* Pd₄InSb₃, (010) surface slab, about 11 Å thick (on the ordered crystal's own axes): HISS+SOC (remark: doubtful: the cells may differ in a second way, such as a distortion that only some of them made, so their differences needn't come from the stated change) electron work function 5.04 eV
* RuBaP(100) slab in P4/nmm, 8.1 Å film: r2SCAN+rVV10 electron work function 3.04 eV
* Au₄Pt(101) slab in I4/m, 3.4 Å film: BEEF-vdW electron work function 5.44 eV
* TiPdAl in P63/mmc, (10-10) surface, 7.7 Å film: r²SCAN electron work function 4.83 eV
* Rh₃Cr, (100) surface slab, about 8 Å thick, with Pt for the outermost Cr: MS1 electron work function 5.16 eV
* TaHf₂Si₂(100) slab in P4/mbm, 6.8 Å film: HSE electron work function 3.91 eV
* Ru₁₂W(001) slab in Im3̄, 10.7 Å film: GGA-PBEsol electron work function 4.92 eV
* CuIn5 in I4/mcm, (100) surface, 10.4 Å film: r2SCAN+SOC electron work function 4.11 eV